First-principles data

Formula & Space group & Case & Theory & Result \\
\hline
AgRhP2O7 & P21/c & - & r²SCAN+D4 & calculated energy gap 1.78 eV \\
cubic Ta3Hf5N12 & I2_13 & (1 1 1) surface & r²SCAN & E_surf 1.41 J/m2 \\